Calculated properties

SOGGA run on Co1 Mn1 in Pmma, #51, under an applied pressure of 4 GPa finished: atomic volume = 9.8 Å³/atom
r²SCAN0+SOC run on Ba1 Bi1 O6 Sb1 in P312, #149 finished: calculated minimum direct band gap = 4.700 eV
rMS-RPBEl run on N1 O3 Tl1 in R3m, #160 finished: E_form = -0.40 eV atom⁻¹; vs lab value: N1 O3 Tl1 (Pnma): formation enthalpy -58.15 kcal/mol
r²SCAN run on PbSi5C6 in P31m finished: atomic volume = 11.4 Å³/atom
PET-OMat-S (machine-learned potential) run on LaNiSn in P63/mmc finished: E_form = -0.59 eV atom⁻¹
PBEsol run on Ag1 Si1 Sr1 in P63/mmc, #194 (remark: without LO-TO splitting) finished: maximum zone-center phonon frequency (no LO-TO splitting) = 288 cm⁻¹
r²SCAN run on Cd1 Hg3 S6 Zn2 in P3m1, #156 (remark: doubtful) finished: lattice thermal conductivity in the c direction at 300 K = 0.580 W/m-K
HSE06+D3(BJ) run on Ga7 In1 S2 Se6 in P3m1, #156, uniaxially strained by +2% along [11-20] finished: calculated minimum direct band gap = 1.569 eV, elastic strain energy = 2.649 meV atom⁻¹, tension-positive uniaxial stress = 1.790 GPa
HSE06 run on Ag3PO4 in P-3m1, -0.5% uniaxial strain along [11-20] finished: a-axis lattice constant = 6.838 angstrom, lattice parameter c = 5.759 angstrom, D_calc = 5.984 g/cm3, mean nearest-neighbour (NN) spacing = 1.811 angstrom, shortest Ag–neighbor distance in the first coordination shell = 2.250 angstrom, longest center-to-vertex distance in the Ag coordination polyhedron = 2.691 angstrom; vs lab value: unstrained Ag3PO4 (P-43n): density 6.4 g/cm³
r²SCAN+D3(BJ)-ATM run on Ga1 In3 Se4 in R3m, #160 finished: atomic volume = 28.5 Å³/atom
PBEsol run on Ca4 Nb2 O9 in P63/m, #176 finished: lowest zone-center optical phonon frequency (negative if imaginary) = -78.77 cm⁻¹, average ε_∞ = 3.931, directionally averaged long-wavelength refractive index = 1.983, linear birefringence (e-ray index minus o-ray index) = -0.145
PBEsol run on Cu1 In1 Mg1 S4 Zn1 in I-4, #82, +4.5% [001]/[110] shear strain (remark: doubtful) finished: average ε_∞ = 7.049, directionally averaged long-wavelength refractive index = 2.655
PET-OMAD-S+D3(BJ) (machine-learned potential) run on Ag1 Au1 Cl4 in C2/c, #15 (remark: without LO-TO splitting) finished: maximum zone-center phonon frequency (no LO-TO splitting) = 351 cm⁻¹
PBEsol+D3(BJ) run on Ag1 Zn5 in P-62m, #189 finished: calculated E_gap = 0.00 eV
DSH run on Br6 Cs1 Ge1 Sc1 in P312, #149, under an applied pressure of 2 GPa finished: calculated minimum direct band gap = 4.699 eV
LDA run on TiB in Cmcm finished: average DOS within approximately ±0.2 eV of the Fermi level = 0.552 states/eV per atom, mean Fermi velocity ⟨v_F⟩ = 3.586 10⁵ m/s